Relaxed structures from a DFT study of Cu on Ta's site at the coherent twin boundary on (112) in Ta (Im-3m)

They can include metastable forms and reference structures, such as a clean host or a free molecule. Learned potentials proposed many of the starting structures, and made any amorphous part.

A guest at one site (CuTa155), relaxed in r2SCAN with the slip held:
156
Lattice="0 -9.348 0 8.5867 4.674 0 0 0 35.1495" pbc="T T T"
Ta 0.5 -7.011 0.667
Ta 3.361 -7.011 0.666
Ta 0.503 -2.337 0.668
Ta 3.363 -2.337 0.668
Ta 6.223 -2.337 0.668
Ta 6.227 2.337 0.67
Ta 2.411 -4.676 2.022
Ta 5.275 -4.675 2.02
Ta 8.138 -4.673 2.017
Ta 2.411 0.002 2.022
Ta 5.275 0.001 2.02
Ta 8.138 -0.001 2.017
Ta 1.441 -7.011 3.376
Ta 1.455 -2.337 3.371
Ta 4.311 -2.337 3.374
Ta 7.172 -2.337 3.374
Ta 4.316 2.337 3.357
Ta 7.178 2.337 3.369
Ta 0.487 -4.675 4.727
Ta 3.345 -4.682 4.735
Ta 6.21 -4.673 4.719
Ta 0.487 0.001 4.727
Ta 3.345 0.008 4.735
Ta 6.21 -0.001 4.719
Ta 2.395 -7.011 6.076
Ta 2.386 -2.337 6.064
Ta 5.25 -2.337 6.077
Ta 8.109 -2.337 6.068
Ta 5.222 2.337 6.068
Ta 8.116 2.337 6.08
Ta 1.408 -4.686 7.371
Ta 4.269 -4.689 7.395
Ta 7.136 -4.703 7.361
Ta 1.408 0.012 7.371
Ta 4.269 0.015 7.395
Ta 7.136 0.029 7.361
Cu 0.567 -7.011 8.683
Ta 6.332 -2.337 8.75
Ta 3.394 -7.011 8.806
Ta 0.572 -2.337 8.779
Ta 3.439 -2.337 8.766
Ta 6.289 2.337 8.78
Ta 2.019 -4.702 10.11
Ta 4.882 -4.672 10.12
Ta 7.738 -4.652 10.083
Ta 2.019 0.028 10.11
Ta 4.882 -0.002 10.12
Ta 7.738 -0.022 10.083
Ta 0.067 -7.011 11.436
Ta 0.01 -2.337 11.504
Ta 2.872 -2.337 11.503
Ta 5.766 -2.337 11.484
Ta 5.743 2.337 11.53
Ta 2.919 -7.011 11.565
Ta 0.962 -4.69 12.792
Ta 3.834 -4.659 12.823
Ta 6.705 -4.661 12.81
Ta 0.962 0.016 12.792
Ta 3.834 -0.015 12.823
Ta 6.705 -0.013 12.81
Ta 1.926 -7.011 14.173
Ta 1.932 -2.337 14.155
Ta 4.8 -2.337 14.17
Ta 7.668 -2.337 14.16
Ta 4.796 2.337 14.186
Ta 7.658 2.337 14.163
Ta 0.026 -4.677 15.51
Ta 2.89 -4.67 15.519
Ta 5.754 -4.669 15.519
Ta 0.026 0.003 15.51
Ta 2.89 -0.004 15.519
Ta 5.754 -0.005 15.519
Ta 0.975 -7.011 16.864
Ta 3.839 -7.011 16.872
Ta 0.974 -2.337 16.859
Ta 3.834 -2.337 16.871
Ta 6.696 -2.337 16.871
Ta 6.699 2.337 16.86
Ta 1.922 -4.673 18.217
Ta 4.785 -4.672 18.224
Ta 7.646 -4.674 18.219
Ta 1.922 -0.001 18.217
Ta 4.785 -0.002 18.224
Ta 7.646 0 18.219
Ta 0.009 -7.011 19.569
Ta 2.871 -7.011 19.569
Ta 0.005 -2.337 19.567
Ta 2.868 -2.337 19.573
Ta 5.732 -2.337 19.574
Ta 5.732 2.337 19.57
Ta 0.959 -4.673 20.919
Ta 3.821 -4.674 20.923
Ta 6.684 -4.674 20.922
Ta 0.959 -0.001 20.919
Ta 3.821 0 20.923
Ta 6.684 0 20.922
Ta 1.919 -7.011 22.27
Ta 1.917 -2.337 22.273
Ta 4.781 -2.337 22.275
Ta 7.644 -2.337 22.273
Ta 4.78 2.337 22.275
Ta 7.641 2.337 22.273
Ta 0.022 -4.674 23.628
Ta 2.884 -4.674 23.629
Ta 5.746 -4.675 23.63
Ta 0.022 0 23.628
Ta 2.884 0 23.629
Ta 5.746 0.001 23.63
Ta 0.974 -7.011 24.936
Ta 3.837 -7.011 24.938
Ta 0.974 -2.337 24.936
Ta 3.837 -2.337 24.937
Ta 6.698 -2.337 24.937
Ta 6.699 2.337 24.937
Ta 1.833 -4.675 26.342
Ta 4.696 -4.674 26.344
Ta 7.558 -4.674 26.343
Ta 1.833 0.001 26.342
Ta 4.696 0 26.344
Ta 7.558 0 26.343
Ta 0.411 -7.011 27.692
Ta 3.274 -7.011 27.693
Ta 0.412 -2.337 27.692
Ta 3.274 -2.337 27.694
Ta 6.136 -2.337 27.693
Ta 6.135 2.337 27.693
Ta 2.422 -4.673 29.096
Ta 5.284 -4.674 29.097
Ta 8.147 -4.674 29.096
Ta 2.422 -0.001 29.096
Ta 5.284 0 29.097
Ta 8.147 0 29.096
Ta 1.472 -7.011 30.406
Ta 1.472 -2.337 30.406
Ta 4.335 -2.337 30.407
Ta 7.197 -2.337 30.405
Ta 4.335 2.337 30.406
Ta 7.196 2.337 30.405
Ta 0.507 -4.674 31.762
Ta 3.37 -4.674 31.763
Ta 6.232 -4.674 31.762
Ta 0.507 0 31.762
Ta 3.37 0 31.763
Ta 6.232 0 31.762
Ta 2.412 -7.011 33.114
Ta 2.411 -2.337 33.115
Ta 5.273 -2.337 33.116
Ta 8.136 -2.337 33.112
Ta 5.275 2.337 33.114
Ta 8.136 2.337 33.112
Ta 1.453 -4.675 34.466
Ta 4.315 -4.674 34.464
Ta 7.177 -4.674 34.463
Ta 1.453 0.001 34.466
Ta 4.315 0 34.464
Ta 7.177 0 34.463

A guest at one site (CuTa155), relaxed in r2SCAN with the slip held:
156
Lattice="0 -9.348 0 8.5867 4.674 0 0 0 35.1495" pbc="T T T"
Ta 0.488 -7.009 0.662
Ta 3.35 -7.011 0.669
Ta 0.488 -2.339 0.662
Ta 3.35 -2.337 0.669
Ta 6.213 -2.336 0.67
Ta 6.213 2.336 0.67
Ta 2.406 -4.674 2.015
Ta 5.26 -4.674 2.026
Ta 8.121 -4.674 2.013
Ta 2.393 0 2.024
Ta 5.27 0 2.007
Ta 8.132 0 2.028
Ta 1.452 -7.008 3.37
Ta 1.452 -2.34 3.37
Ta 4.313 -2.334 3.385
Ta 7.181 -2.348 3.376
Ta 4.313 2.334 3.385
Ta 7.181 2.348 3.376
Ta 0.512 -4.674 4.724
Ta 3.374 -4.674 4.72
Ta 6.248 -4.674 4.736
Ta 0.507 0 4.686
Ta 3.358 0 4.688
Ta 6.196 0 4.715
Ta 8.126 -2.323 6.043
Ta 8.126 2.323 6.043
Ta 2.406 -7.015 6.059
Ta 2.406 -2.333 6.059
Ta 5.267 -2.345 6.08
Ta 5.267 2.345 6.08
Cu 1.518 0 7.247
Ta 1.457 -4.674 7.365
Ta 4.327 -4.674 7.37
Ta 7.293 -4.674 7.409
Ta 4.298 0 7.355
Ta 7.185 0 7.365
Ta 0.592 -7.039 8.722
Ta 0.592 -2.309 8.722
Ta 3.456 -7.01 8.777
Ta 3.456 -2.338 8.777
Ta 6.322 -2.337 8.769
Ta 6.322 2.337 8.769
Ta 1.947 0 10.034
Ta 1.994 -4.674 10.102
Ta 4.838 -4.674 10.137
Ta 4.868 0 10.081
Ta 7.751 0 10.097
Ta 7.644 -4.674 10.181
Ta 2.839 -7.041 11.491
Ta 2.839 -2.307 11.491
Ta 5.706 -2.335 11.51
Ta 8.576 -2.341 11.486
Ta 5.706 2.335 11.51
Ta 8.576 2.341 11.486
Ta 0.941 -4.674 12.808
Ta 3.796 -4.674 12.821
Ta 6.661 -4.674 12.841
Ta 0.958 0 12.788
Ta 3.824 0 12.798
Ta 6.679 0 12.821
Ta 1.923 -7.015 14.161
Ta 1.923 -2.333 14.161
Ta 4.781 -2.332 14.173
Ta 7.648 -2.334 14.169
Ta 4.781 2.332 14.173
Ta 7.648 2.334 14.169
Ta 0.02 -4.674 15.519
Ta 2.884 -4.674 15.518
Ta 5.748 -4.674 15.523
Ta 0.026 0 15.514
Ta 2.887 0 15.516
Ta 5.745 0 15.529
Ta 0.983 -7.012 16.867
Ta 3.843 -7.013 16.872
Ta 0.983 -2.336 16.867
Ta 3.843 -2.335 16.872
Ta 6.708 -2.338 16.876
Ta 6.708 2.338 16.876
Ta 1.936 -4.674 18.216
Ta 4.798 -4.674 18.223
Ta 7.66 -4.674 18.226
Ta 1.934 0 18.22
Ta 4.797 0 18.227
Ta 7.659 0 18.226
Ta 0.025 -7.011 19.574
Ta 2.887 -7.011 19.573
Ta 0.025 -2.337 19.574
Ta 2.887 -2.337 19.573
Ta 5.75 -2.337 19.576
Ta 5.75 2.337 19.576
Ta 0.982 -4.674 20.923
Ta 3.843 -4.674 20.925
Ta 6.705 -4.674 20.927
Ta 0.981 0 20.925
Ta 3.844 0 20.926
Ta 6.706 0 20.927
Ta 1.94 -7.011 22.275
Ta 1.94 -2.337 22.275
Ta 4.802 -2.337 22.278
Ta 7.665 -2.337 22.278
Ta 4.802 2.337 22.278
Ta 7.665 2.337 22.278
Ta 0.043 -4.674 23.633
Ta 2.904 -4.674 23.631
Ta 5.767 -4.674 23.634
Ta 0.043 0 23.633
Ta 2.905 0 23.631
Ta 5.767 0 23.634
Ta 0.993 -7.011 24.942
Ta 3.856 -7.011 24.942
Ta 0.993 -2.337 24.942
Ta 3.856 -2.337 24.942
Ta 6.717 -2.337 24.944
Ta 6.717 2.337 24.944
Ta 1.844 -4.674 26.345
Ta 4.706 -4.674 26.346
Ta 7.569 -4.674 26.346
Ta 1.843 0 26.343
Ta 4.705 0 26.346
Ta 7.567 0 26.346
Ta 0.401 -7.011 27.696
Ta 3.262 -7.011 27.693
Ta 0.401 -2.337 27.696
Ta 3.262 -2.337 27.693
Ta 6.124 -2.337 27.696
Ta 6.124 2.337 27.696
Ta 2.402 -4.674 29.101
Ta 5.265 -4.674 29.102
Ta 8.126 -4.674 29.102
Ta 2.402 0 29.099
Ta 5.265 0 29.101
Ta 8.127 0 29.1
Ta 1.45 -7.011 30.409
Ta 1.45 -2.337 30.409
Ta 4.313 -2.336 30.409
Ta 7.175 -2.337 30.41
Ta 4.313 2.336 30.409
Ta 7.175 2.337 30.41
Ta 0.485 -4.674 31.764
Ta 3.348 -4.674 31.764
Ta 6.21 -4.674 31.767
Ta 0.486 0 31.761
Ta 3.348 0 31.765
Ta 6.209 0 31.765
Ta 2.386 -7.011 33.114
Ta 2.386 -2.337 33.114
Ta 5.248 -2.337 33.115
Ta 8.111 -2.338 33.115
Ta 5.248 2.337 33.115
Ta 8.111 2.338 33.115
Ta 1.437 -4.674 34.465
Ta 4.297 -4.674 34.467
Ta 7.158 -4.674 34.471
Ta 1.435 0 34.466
Ta 4.297 0 34.47
Ta 7.158 0 34.473

A guest at one site (CuTa155), relaxed in r2SCAN with the slip held:
156
Lattice="0 -9.348 0 8.5867 4.674 0 0 0 35.1495" pbc="T T T"
Ta 0.497 -7.011 0.676
Ta 3.348 -7.011 0.676
Ta 0.496 -2.337 0.673
Ta 3.358 -2.337 0.67
Ta 6.216 -2.337 0.677
Ta 6.22 2.337 0.65
Ta 2.403 -4.675 2.029
Ta 5.262 -4.681 2.031
Ta 8.132 -4.665 2.018
Ta 2.403 0.001 2.029
Ta 5.262 0.007 2.031
Ta 8.132 -0.009 2.018
Ta 4.313 2.337 3.348
Ta 1.464 -7.011 3.381
Ta 1.448 -2.337 3.375
Ta 4.31 -2.337 3.365
Ta 7.187 -2.337 3.377
Ta 7.145 2.337 3.352
Ta 0.477 -4.661 4.694
Ta 3.353 -4.682 4.717
Ta 6.214 -4.671 4.717
Ta 0.477 -0.013 4.694
Ta 3.353 0.008 4.717
Ta 6.214 -0.003 4.717
Cu 2.413 -7.011 6.063
Ta 2.391 -2.337 6.056
Ta 5.25 -2.337 6.053
Ta 8.135 -2.337 6.054
Ta 5.239 2.337 6.055
Ta 8.116 2.337 6.06
Ta 1.439 -4.675 7.332
Ta 1.439 0.001 7.332
Ta 4.3 -4.682 7.371
Ta 7.165 -4.677 7.358
Ta 4.3 0.008 7.371
Ta 7.165 0.003 7.358
Ta 3.45 -2.337 8.746
Ta 6.29 2.337 8.75
Ta 0.586 -7.011 8.764
Ta 3.435 -7.011 8.756
Ta 0.584 -2.337 8.759
Ta 6.345 -2.337 8.758
Ta 2.018 -4.682 10.089
Ta 4.879 -4.672 10.092
Ta 7.744 -4.681 10.103
Ta 2.018 0.008 10.089
Ta 4.879 -0.002 10.092
Ta 7.744 0.007 10.103
Ta 0.018 -7.011 11.5
Ta 2.879 -7.011 11.503
Ta 0.011 -2.337 11.51
Ta 2.872 -2.337 11.498
Ta 5.737 -2.337 11.504
Ta 5.737 2.337 11.507
Ta 0.966 -4.674 12.812
Ta 3.829 -4.673 12.812
Ta 6.689 -4.671 12.818
Ta 0.966 0 12.812
Ta 3.829 -0.001 12.812
Ta 6.689 -0.002 12.818
Ta 1.932 -7.011 14.164
Ta 1.931 -2.337 14.168
Ta 4.793 -2.337 14.169
Ta 7.656 -2.337 14.171
Ta 4.791 2.337 14.17
Ta 7.652 2.337 14.169
Ta 0.023 -4.674 15.522
Ta 2.885 -4.673 15.52
Ta 5.748 -4.673 15.521
Ta 0.023 0 15.522
Ta 2.885 -0.001 15.52
Ta 5.748 -0.001 15.521
Ta 0.977 -7.011 16.87
Ta 3.838 -7.011 16.871
Ta 0.978 -2.337 16.871
Ta 3.839 -2.337 16.87
Ta 6.703 -2.337 16.872
Ta 6.701 2.337 16.872
Ta 1.925 -4.674 18.222
Ta 4.788 -4.674 18.222
Ta 7.65 -4.674 18.223
Ta 1.925 0 18.222
Ta 4.788 0 18.222
Ta 7.65 0 18.223
Ta 0.01 -7.011 19.574
Ta 2.873 -7.011 19.575
Ta 0.012 -2.337 19.575
Ta 2.873 -2.337 19.575
Ta 5.735 -2.337 19.575
Ta 5.736 2.337 19.576
Ta 0.966 -4.674 20.926
Ta 3.828 -4.674 20.926
Ta 6.69 -4.674 20.926
Ta 0.966 0 20.926
Ta 3.828 0 20.926
Ta 6.69 0 20.926
Ta 1.924 -7.011 22.277
Ta 1.924 -2.337 22.277
Ta 4.786 -2.337 22.277
Ta 7.649 -2.337 22.277
Ta 4.786 2.337 22.277
Ta 7.649 2.337 22.277
Ta 0.027 -4.674 23.633
Ta 2.89 -4.674 23.633
Ta 5.752 -4.674 23.633
Ta 0.027 0 23.633
Ta 2.89 0 23.633
Ta 5.752 0 23.633
Ta 0.979 -7.011 24.941
Ta 3.841 -7.011 24.942
Ta 0.98 -2.337 24.942
Ta 3.842 -2.337 24.942
Ta 6.703 -2.337 24.941
Ta 6.704 2.337 24.942
Ta 1.835 -4.674 26.346
Ta 4.698 -4.674 26.346
Ta 7.56 -4.674 26.346
Ta 1.835 0 26.346
Ta 4.698 0 26.346
Ta 7.56 0 26.346
Ta 0.407 -7.011 27.696
Ta 3.27 -7.011 27.698
Ta 0.408 -2.337 27.697
Ta 3.27 -2.337 27.696
Ta 6.132 -2.337 27.696
Ta 6.133 2.337 27.696
Ta 2.416 -4.674 29.101
Ta 5.278 -4.675 29.101
Ta 8.141 -4.674 29.101
Ta 2.416 0 29.101
Ta 5.278 0.001 29.101
Ta 8.141 0 29.101
Ta 1.465 -7.011 30.408
Ta 1.466 -2.337 30.411
Ta 4.329 -2.337 30.41
Ta 7.19 -2.337 30.41
Ta 4.328 2.337 30.411
Ta 7.19 2.337 30.409
Ta 0.5 -4.675 31.764
Ta 3.362 -4.673 31.766
Ta 6.224 -4.673 31.763
Ta 0.5 0.001 31.764
Ta 3.362 -0.001 31.766
Ta 6.224 -0.001 31.763
Ta 2.401 -7.011 33.12
Ta 2.405 -2.337 33.119
Ta 5.264 -2.337 33.116
Ta 8.125 -2.337 33.118
Ta 5.263 2.337 33.114
Ta 8.126 2.337 33.119
Ta 1.446 -4.676 34.469
Ta 4.307 -4.674 34.468
Ta 7.172 -4.674 34.467
Ta 1.446 0.002 34.469
Ta 4.307 0 34.468
Ta 7.172 0 34.467

A guest at one site (CuTa155), relaxed in r2SCAN with the slip held:
156
Lattice="0 -9.348 0 8.5867 4.674 0 0 0 35.1495" pbc="T T T"
Ta 0.479 -7 0.651
Ta 3.352 -7.02 0.67
Ta 0.479 -2.348 0.651
Ta 3.352 -2.328 0.67
Ta 6.213 -2.343 0.67
Ta 6.213 2.343 0.67
Ta 2.406 -4.674 2.004
Ta 5.266 -4.674 2
Ta 8.149 -4.674 2.007
Cu 2.407 0 2.002
Ta 5.258 0 1.998
Ta 8.137 0 2.01
Ta 1.457 -7.021 3.337
Ta 1.457 -2.327 3.337
Ta 7.187 -2.334 3.341
Ta 7.187 2.334 3.341
Ta 4.332 -2.347 3.357
Ta 4.332 2.347 3.357
Ta 0.501 -4.674 4.69
Ta 3.361 -4.674 4.682
Ta 6.25 -4.674 4.699
Ta 0.501 0 4.707
Ta 3.36 0 4.678
Ta 6.217 0 4.678
Ta 2.403 -7.014 6.029
Ta 2.403 -2.334 6.029
Ta 5.26 -2.332 6.036
Ta 8.129 -2.342 6.032
Ta 5.26 2.332 6.036
Ta 8.129 2.342 6.032
Ta 4.306 -4.674 7.344
Ta 1.457 0 7.337
Ta 4.307 0 7.346
Ta 7.175 0 7.343
Ta 1.444 -4.674 7.351
Ta 7.166 -4.674 7.364
Ta 0.587 -7.012 8.751
Ta 3.448 -7.013 8.752
Ta 0.587 -2.336 8.751
Ta 3.448 -2.335 8.752
Ta 6.309 -2.337 8.752
Ta 6.309 2.337 8.752
Ta 2.019 -4.674 10.107
Ta 4.881 -4.674 10.099
Ta 7.741 -4.674 10.107
Ta 2.014 0 10.096
Ta 4.882 0 10.105
Ta 7.743 0 10.099
Ta 0.01 -7.01 11.508
Ta 2.873 -7.013 11.507
Ta 0.01 -2.338 11.508
Ta 2.873 -2.335 11.507
Ta 5.735 -2.338 11.509
Ta 5.735 2.338 11.509
Ta 0.962 -4.674 12.817
Ta 3.824 -4.674 12.815
Ta 6.687 -4.674 12.819
Ta 0.964 0 12.815
Ta 3.826 0 12.818
Ta 6.688 0 12.815
Ta 1.928 -7.011 14.172
Ta 1.928 -2.337 14.172
Ta 4.79 -2.337 14.173
Ta 7.652 -2.337 14.173
Ta 4.79 2.337 14.173
Ta 7.652 2.337 14.173
Ta 0.023 -4.674 15.524
Ta 2.886 -4.674 15.525
Ta 5.748 -4.674 15.524
Ta 0.024 0 15.524
Ta 2.886 0 15.525
Ta 5.748 0 15.525
Ta 0.978 -7.012 16.875
Ta 3.84 -7.011 16.876
Ta 0.978 -2.336 16.875
Ta 3.84 -2.337 16.876
Ta 6.702 -2.337 16.876
Ta 6.702 2.337 16.876
Ta 1.926 -4.674 18.228
Ta 4.788 -4.674 18.227
Ta 7.651 -4.674 18.228
Ta 1.926 0 18.228
Ta 4.789 0 18.228
Ta 7.651 0 18.227
Ta 0.013 -7.011 19.58
Ta 2.875 -7.012 19.58
Ta 0.013 -2.337 19.58
Ta 2.875 -2.336 19.58
Ta 5.738 -2.338 19.58
Ta 5.738 2.338 19.58
Ta 0.968 -4.674 20.931
Ta 3.83 -4.674 20.931
Ta 6.692 -4.674 20.93
Ta 0.968 0 20.931
Ta 3.83 0 20.931
Ta 6.692 0 20.93
Ta 1.926 -7.01 22.283
Ta 1.926 -2.337 22.283
Ta 4.788 -2.337 22.282
Ta 7.651 -2.337 22.282
Ta 4.788 2.337 22.282
Ta 7.651 2.337 22.282
Ta 0.03 -4.674 23.639
Ta 2.891 -4.674 23.639
Ta 5.753 -4.674 23.637
Ta 0.029 0 23.639
Ta 2.891 0 23.639
Ta 5.754 0 23.638
Ta 0.98 -7.012 24.949
Ta 3.843 -7.011 24.948
Ta 0.98 -2.336 24.949
Ta 3.843 -2.337 24.948
Ta 6.705 -2.337 24.947
Ta 6.705 2.337 24.947
Ta 1.832 -4.674 26.354
Ta 4.695 -4.674 26.352
Ta 7.558 -4.674 26.355
Ta 1.836 0 26.353
Ta 4.697 0 26.352
Ta 7.558 0 26.351
Ta 0.403 -7.012 27.702
Ta 3.264 -7.01 27.703
Ta 0.403 -2.336 27.702
Ta 3.264 -2.337 27.703
Ta 6.127 -2.338 27.7
Ta 6.127 2.338 27.7
Ta 2.411 -4.674 29.11
Ta 5.273 -4.674 29.106
Ta 8.135 -4.674 29.112
Ta 2.408 0 29.11
Ta 5.27 0 29.105
Ta 8.134 0 29.109
Ta 1.459 -7.012 30.418
Ta 1.459 -2.336 30.418
Ta 4.321 -2.338 30.416
Ta 7.185 -2.337 30.415
Ta 4.321 2.338 30.416
Ta 7.185 2.337 30.415
Ta 0.494 -4.674 31.775
Ta 3.355 -4.674 31.773
Ta 6.213 -4.674 31.776
Ta 0.494 0 31.779
Ta 3.348 0 31.78
Ta 6.219 0 31.754
Ta 2.391 -7.012 33.134
Ta 2.391 -2.336 33.134
Ta 5.251 -2.33 33.132
Ta 8.121 -2.344 33.123
Ta 5.251 2.33 33.132
Ta 8.121 2.344 33.123
Ta 1.442 -4.674 34.478
Ta 4.301 -4.674 34.467
Ta 7.178 -4.674 34.476
Ta 1.449 0 34.482
Ta 4.307 0 34.452
Ta 7.134 0 34.459

A guest at one site (CuTa155), relaxed in r2SCAN with the slip held:
156
Lattice="0 -9.348 0 8.5867 4.674 0 0 0 35.1495" pbc="T T T"
Ta 3.354 -2.337 0.65
Cu 0.495 -7.011 0.655
Ta 3.347 -7.011 0.653
Ta 0.495 -2.337 0.655
Ta 6.231 -2.337 0.656
Ta 6.224 2.337 0.659
Ta 2.424 -4.661 2.004
Ta 5.278 -4.678 1.989
Ta 8.137 -4.666 1.991
Ta 2.424 -0.013 2.004
Ta 5.278 0.004 1.989
Ta 8.137 -0.008 1.991
Ta 1.45 -7.011 3.327
Ta 1.457 -2.337 3.332
Ta 4.348 -2.337 3.349
Ta 4.309 2.337 3.334
Ta 7.184 2.337 3.343
Ta 7.179 -2.337 3.353
Ta 0.505 -4.676 4.676
Ta 3.361 -4.68 4.683
Ta 6.231 -4.667 4.677
Ta 0.505 0.002 4.676
Ta 3.361 0.006 4.683
Ta 6.231 -0.007 4.677
Ta 2.398 -7.011 6.035
Ta 2.395 -2.337 6.038
Ta 8.128 -2.337 6.032
Ta 5.263 2.337 6.037
Ta 8.121 2.337 6.041
Ta 5.256 -2.337 6.055
Ta 1.445 -4.674 7.349
Ta 7.172 -4.673 7.349
Ta 1.445 0 7.349
Ta 7.172 -0.001 7.349
Ta 4.306 -4.674 7.35
Ta 4.306 0 7.35
Ta 0.589 -7.011 8.751
Ta 3.451 -7.011 8.752
Ta 0.585 -2.337 8.752
Ta 3.449 -2.337 8.751
Ta 6.313 -2.337 8.756
Ta 6.312 2.337 8.755
Ta 2.018 -4.674 10.106
Ta 4.88 -4.675 10.105
Ta 7.742 -4.674 10.104
Ta 2.018 0 10.106
Ta 4.88 0.001 10.105
Ta 7.742 0 10.104
Ta 0.012 -7.011 11.508
Ta 2.874 -7.011 11.509
Ta 0.011 -2.337 11.508
Ta 2.873 -2.337 11.509
Ta 5.736 -2.337 11.51
Ta 5.735 2.337 11.508
Ta 0.961 -4.675 12.818
Ta 3.823 -4.673 12.818
Ta 6.686 -4.674 12.818
Ta 0.961 0.001 12.818
Ta 3.823 -0.001 12.818
Ta 6.686 0 12.818
Ta 1.927 -7.011 14.174
Ta 1.927 -2.337 14.174
Ta 4.789 -2.337 14.175
Ta 7.652 -2.337 14.174
Ta 4.789 2.337 14.174
Ta 7.651 2.337 14.174
Ta 0.022 -4.674 15.526
Ta 2.884 -4.674 15.527
Ta 5.747 -4.674 15.526
Ta 0.022 0 15.526
Ta 2.884 0 15.527
Ta 5.747 0 15.526
Ta 0.978 -7.011 16.877
Ta 3.84 -7.011 16.877
Ta 0.977 -2.337 16.877
Ta 3.84 -2.337 16.878
Ta 6.702 -2.337 16.877
Ta 6.702 2.337 16.876
Ta 1.926 -4.674 18.23
Ta 4.789 -4.674 18.229
Ta 7.651 -4.674 18.229
Ta 1.926 0 18.23
Ta 4.789 0 18.229
Ta 7.651 0 18.229
Ta 0.013 -7.011 19.582
Ta 2.876 -7.011 19.582
Ta 0.014 -2.337 19.582
Ta 2.876 -2.337 19.582
Ta 5.738 -2.337 19.581
Ta 5.738 2.337 19.581
Ta 0.968 -4.674 20.933
Ta 3.831 -4.674 20.933
Ta 6.693 -4.674 20.932
Ta 0.968 0 20.933
Ta 3.831 0 20.933
Ta 6.693 0 20.932
Ta 1.926 -7.011 22.285
Ta 1.926 -2.337 22.285
Ta 4.789 -2.337 22.285
Ta 7.651 -2.337 22.285
Ta 4.789 2.337 22.284
Ta 7.651 2.337 22.285
Ta 0.029 -4.675 23.641
Ta 2.892 -4.674 23.64
Ta 5.754 -4.675 23.641
Ta 0.029 0.001 23.641
Ta 2.892 0 23.64
Ta 5.754 0.001 23.641
Ta 3.842 -7.011 24.949
Ta 6.704 -2.337 24.95
Ta 6.705 2.337 24.95
Ta 0.979 -7.011 24.951
Ta 0.98 -2.337 24.951
Ta 3.843 -2.337 24.951
Ta 1.835 -4.674 26.355
Ta 4.697 -4.673 26.354
Ta 7.56 -4.674 26.352
Ta 1.835 0 26.355
Ta 4.697 -0.001 26.354
Ta 7.56 0 26.352
Ta 0.402 -7.011 27.708
Ta 3.264 -7.011 27.703
Ta 0.406 -2.337 27.706
Ta 3.265 -2.337 27.703
Ta 6.127 -2.337 27.707
Ta 6.128 2.337 27.708
Ta 2.406 -4.675 29.11
Ta 5.271 -4.674 29.109
Ta 8.132 -4.674 29.109
Ta 2.406 0.001 29.11
Ta 5.271 0 29.109
Ta 8.132 0 29.109
Ta 1.45 -7.011 30.427
Ta 1.456 -2.337 30.417
Ta 4.315 -2.337 30.422
Ta 7.18 -2.337 30.424
Ta 4.322 2.337 30.403
Ta 7.182 2.337 30.421
Ta 0.486 -4.676 31.783
Ta 3.347 -4.681 31.782
Ta 6.216 -4.668 31.776
Ta 0.486 0.002 31.783
Ta 3.347 0.007 31.782
Ta 6.216 -0.006 31.776
Ta 2.399 -7.011 33.106
Ta 2.393 -2.337 33.116
Ta 5.268 -2.337 33.125
Ta 8.128 -2.337 33.132
Ta 5.23 2.337 33.11
Ta 8.12 2.337 33.127
Ta 1.44 -4.682 34.468
Ta 4.3 -4.67 34.47
Ta 7.154 -4.687 34.455
Ta 1.44 0.008 34.468
Ta 4.3 -0.004 34.47
Ta 7.154 0.013 34.455
